First-principles data

optB88-vdW run on Hf3Ge2 (hafnium germanide) [P4/mbm], (101) surface, 4.9 Å thick finished: work function = 4.28 eV